a-InGaZnO4 (cooling rate 270 K/ps), O atom (neighbours Zn at 1.85 Å (which has 4 O), Zn at 1.92 Å (4 O), In at 2.08 Å (6 O)), defect-free, melt-quenched sample 2, broadened by 1 eV, energy scale aligned to the experimental peak of ZnO / r²SCAN with half a core hole (remark: such values missed their lab check; a learned potential made the glass) / position of the 5th of 5 absorption peaks at the O K edge: 544.4 eV
the reaction cyclo[CCH(O)CH2CHCHCH]* → cyclo[CCH(O)CHCHCHCH]* + H* on Ru(10-11) / RPBE//rev-vdW-DF2 / activation barrier relative to the adsorbed reactant: 0.49 eV
polar orthorhombic (Pca21) Hf0.5Zr0.5O2 with Ti on 6.25% of the cation sites, clamped to the polar phase's (001) plane at +3% biaxial strain, in its own lowest orientation, one quasi-random Hf15Zr15Ti2O64 cell / DFT-PBEsol (remark: not checked against measurements) / smallest pseudocubic lattice constant: 4.938 Å / pseudocubic lattice parameter b_pc, with a_pc ≤ b_pc ≤ c_pc: 5.164 Å / largest of the three pseudocubic cell lengths: 5.391 Å
wurtzite aluminum nitride, nitrogen antisite on the aluminum site (N_Al), charge -2, spin 1, about Cs symmetry, nucleus: Al with 4 N at 1.86 to 1.92 Å, 2.89 Å from the atom with the most spin / r²SCAN on HSE06 geometries (remark: the isotropic part lacks core polarization) / ²⁷Al isotropic hyperfine coupling constant: 35.1 MHz / axial part b of the aluminum-27 hyperfine interaction (A∥ = A_iso + 2b): 3.50 MHz